DFT results

cubic scandia (Ia-3), hydrogen replacing oxygen (H_O), on 1 of 24 sublattice sites | GGA-PBEsol | substitution energy: 5.84 eV